{"formula": "Bi₂CuInO₆", "sg": "Pbam", "xc": "r²SCAN+rVV10", "calculated density [g/cm3]": 8.36, "decomposition energy ΔEd (compound minus competing phases) [meV/atom]": 86, "cohesive energy [eV per atom]": 4.15, "electronic DOS g(EF) [per eV per atom]": 0.13}
{"formula": "C₃O₆", "sg": "P4₁2₁2", "xc": "optB86b-vdW", "calculated density [g/cm3]": 1.97, "decomposition energy ΔEd (compound minus competing phases) [meV/atom]": 231, "measured": "C3O6 (solid, Pa-3): density = 1.6 g/cm³ (solid C3O6, low temperature)"}
{"formula": "CaAlC₂", "sg": "C2/m", "xc": "r²SCAN+rVV10", "calculated density [g/cm3]": 2.77, "decomposition energy ΔEd (compound minus competing phases) [meV/atom]": 92, "cohesive energy [eV per atom]": 5.58}
{"formula": "B4 magnesium oxide", "xc": "r²SCAN+rVV10", "calculated density [g/cm3]": 2.86, "cohesive energy [eV per atom]": 5.22, "measured": "MgO (Fm-3m): density = 3.58 g/cm³ (Irtran 5), cohesive energy = 5.225 eV per atom"}
{"formula": "Bi₂Sb", "sg": "P3̄m1", "xc": "r²SCAN+rVV10", "calculated density [g/cm3]": 8.80, "decomposition energy ΔEd (compound minus competing phases) [meV/atom]": 11, "cohesive energy [eV per atom]": 2.63, "electronic DOS g(EF) [per eV per atom]": 0.07, "measured": "Bi2Sb (R-3m): density = 8.886 g/cm³ (287.15 K, specific gravity of Bi-Sb alloy)"}
{"formula": "Fr₂BiCu₃F₁₁", "sg": "Cm", "xc": "r²SCAN+U", "calculated density [g/cm3]": 5.87, "decomposition energy ΔEd (compound minus competing phases) [meV/atom]": 36}
{"formula": "Pb₃Se₄", "sg": "C2/m", "xc": "r²SCAN+rVV10", "calculated density [g/cm3]": 7.45, "decomposition energy ΔEd (compound minus competing phases) [meV/atom]": 85, "cohesive energy [eV per atom]": 3.36}
{"formula": "low-cristobalite AlPO4", "sg": "C2221", "xc": "r2SCAN", "calculated density [g/cm3]": 2.31, "decomposition energy ΔEd (compound minus competing phases) [meV/atom]": 8, "cohesive energy [eV per atom]": 5.91, "measured": "density = 2.28 g/cm³ (orthorhombic (pseudotetragonal), calculated from X-ray cell)"}
{"formula": "V₄Co₂BeB₁₂", "sg": "Immm", "xc": "r2SCAN", "calculated density [g/cm3]": 5.27, "decomposition energy ΔEd (compound minus competing phases) [meV/atom]": 34, "cohesive energy [eV per atom]": 6.13, "electronic DOS g(EF) [per eV per atom]": 0.28}
{"formula": "MoMn₃AlAs₄", "sg": "Pm", "xc": "r²SCAN+rVV10", "calculated density [g/cm3]": 5.92, "decomposition energy ΔEd (compound minus competing phases) [meV/atom]": 168, "cohesive energy [eV per atom]": 3.88, "electronic DOS g(EF) [per eV per atom]": 0.25}
{"formula": "AlSn₃Sb₃", "sg": "P3̄m1", "xc": "r²SCAN+rVV10", "calculated density [g/cm3]": 5.39, "decomposition energy ΔEd (compound minus competing phases) [meV/atom]": 111, "cohesive energy [eV per atom]": 3.18, "electronic DOS g(EF) [per eV per atom]": 0.22}
{"formula": "LaAgSb₂O₅", "sg": "Pca2₁", "xc": "r²SCAN+rVV10", "calculated density [g/cm3]": 7.23, "decomposition energy ΔEd (compound minus competing phases) [meV/atom]": 79, "cohesive energy [eV per atom]": 4.99}
{"formula": "Mg₂Sc₂Te₅", "sg": "P1̄", "xc": "r²SCAN+rVV10", "calculated density [g/cm3]": 5.08, "decomposition energy ΔEd (compound minus competing phases) [meV/atom]": 32, "cohesive energy [eV per atom]": 3.96}
{"formula": "MoS₄ (molybdenum tetrasulfide)", "sg": "Pm", "xc": "r²SCAN+rVV10", "calculated density [g/cm3]": 3.17, "decomposition energy ΔEd (compound minus competing phases) [meV/atom]": 26, "cohesive energy [eV per atom]": 4.23}
{"formula": "Sc2SnGe", "sg": "Cmcm", "xc": "r2SCAN", "calculated density [g/cm3]": 5.50, "decomposition energy ΔEd (compound minus competing phases) [meV/atom]": 68, "cohesive energy [eV per atom]": 4.53, "electronic DOS g(EF) [per eV per atom]": 0.41}
{"formula": "NbMoO₂", "sg": "Cmc2₁", "xc": "r2SCAN", "calculated density [g/cm3]": 7.19, "decomposition energy ΔEd (compound minus competing phases) [meV/atom]": 100, "cohesive energy [eV per atom]": 6.43, "electronic DOS g(EF) [per eV per atom]": 0.41}
{"formula": "Au₂RuO₆", "sg": "P1̄", "xc": "r2SCAN", "calculated density [g/cm3]": 6.66, "decomposition energy ΔEd (compound minus competing phases) [meV/atom]": 82, "cohesive energy [eV per atom]": 3.75, "electronic DOS g(EF) [per eV per atom]": 0.28}
{"formula": "PtAu₂MoO₆", "sg": "C2/c", "xc": "r2SCAN", "calculated density [g/cm3]": 8.39, "decomposition energy ΔEd (compound minus competing phases) [meV/atom]": 98, "cohesive energy [eV per atom]": 4.46}
{"formula": "TiSeF₈", "sg": "P4̄2₁c", "xc": "r²SCAN+rVV10", "calculated density [g/cm3]": 3.16, "decomposition energy ΔEd (compound minus competing phases) [meV/atom]": -3, "cohesive energy [eV per atom]": 4.22}
{"formula": "WGaSi", "sg": "P3₂12", "xc": "r2SCAN", "calculated density [g/cm3]": 10.96, "decomposition energy ΔEd (compound minus competing phases) [meV/atom]": 92, "cohesive energy [eV per atom]": 5.26, "electronic DOS g(EF) [per eV per atom]": 0.44}
{"formula": "ScWAs₃", "sg": "Pbcm", "xc": "r²SCAN+rVV10", "calculated density [g/cm3]": 8.26, "decomposition energy ΔEd (compound minus competing phases) [meV/atom]": 178, "cohesive energy [eV per atom]": 4.88, "electronic DOS g(EF) [per eV per atom]": 0.35}
{"formula": "CuCoO₂", "sg": "R3̄m", "xc": "r²SCAN+U", "calculated density [g/cm3]": 6.51, "decomposition energy ΔEd (compound minus competing phases) [meV/atom]": -16}
{"formula": "NiMoN₂", "sg": "P6₃/mmc", "xc": "r2SCAN", "calculated density [g/cm3]": 6.94, "decomposition energy ΔEd (compound minus competing phases) [meV/atom]": 166, "cohesive energy [eV per atom]": 5.13, "electronic DOS g(EF) [per eV per atom]": 0.54}
{"formula": "ZnWN₂", "sg": "P3m1", "xc": "r2SCAN", "calculated density [g/cm3]": 11.23, "decomposition energy ΔEd (compound minus competing phases) [meV/atom]": 39, "cohesive energy [eV per atom]": 5.16}